Computed values

crystal  space group  case  method  remark  result
W3C  Pnma  -  r²SCAN  -  density 18.00 g/cm³; mean distance to the nearest neighbour 2.172 Å; lattice constant a 5.548 Å; lattice constant b 7.538 Å; lattice constant c 4.972 Å; mean distance from the W site to its 2 nearest neighbours 2.202 Å
ordered Zr0.75Ti0.25S2  R-3m, no. 166  at p = 2 GPa  r2SCAN+D3(BJ)  -  volume 21.3 Å³/atom
NbRuIrCu  Pmmm, no. 47  biaxially strained by -1.2% in the (001) plane  rMGGAC  -  density of states within about 0.2 eV of the Fermi level 0.893 states/eV per atom; mean Fermi velocity 2.808 10⁵ m/s
Mg2YSbO6  R3, no. 146  sheared by +2.4% between the [0001] and [1-100] axes  HSE  -  calculated smallest direct gap 5.554 eV; energy relative to the unstrained cell 1.852 meV/atom; shear stress 2.108 GPa
Cr5Ga2C3  R-3m, no. 166  -  r²SCAN  -  density of states within about 0.2 eV of the Fermi level 0.946 states/eV per atom
Cs2Hg2Br2I3Cl  Pm  +0.8% uniaxial strain along [001]  HSE  doubtful: it relaxed to a cell whose proportions differ from the given one's by over 8%  calculated smallest direct gap 3.440 eV; energy relative to the unstrained cell 0.139 meV/atom; uniaxial stress, positive in tension 0.034 GPa
FeCu3Ni3  R3m, no. 160  -  PET-OMat-S (machine-learned potential)  -  bulk modulus 164 GPa
Na3MoO4  I-42m  on the lattice of Na3CrO4  r²SCAN  -  largest spin moment on one atom 0.715 μB
La2Co2Ge  R-3m, no. 166  -  r²SCAN  -  density of states within about 0.2 eV of the Fermi level 1.070 states/eV per atom
ordered Hf0.2Ti0.8Se2  P-3m1, no. 164  -  HSE06+D3(BJ)  doubtful: it includes the strain energy of another functional's geometry  formation energy -1.31 eV/atom
MgBH5  C2/c  -  HSE  -  mean distance from the Mg site to its 2 nearest neighbours 1.798 Å
Rb2ZnHgF6  Fm-3m, no. 225  -  GW (G0W0 from HSE06)  -  calculated smallest direct gap 5.363 eV
Ir2Pb  Pnma, no. 62  constrained to the Ir2Sn lattice  r²SCAN  -  mean distance to the nearest neighbour 2.714 Å; mean distance from the Pb site to its 12 nearest neighbours 2.851 Å
C10H12N2O4  P-1, no. 2  -  LMBJ  -  calculated smallest direct gap 4.748 eV
C2H8Cl2N4S2Zn  P-1, no. 2  -  DD-RSH-CAM  -  calculated band gap 7.13 eV
Ta3Ni4  I4/mmm  -0.8% biaxial strain in the (110) plane  r²SCAN  -  lattice constant a 3.140 Å; lattice constant c 19.23 Å; density 13.63 g/cm³; mean distance to the nearest neighbour 2.554 Å; shortest distance from Ta to its first shell of neighbours 2.553 Å; longest distance from Ta to its first shell of neighbours 3.140 Å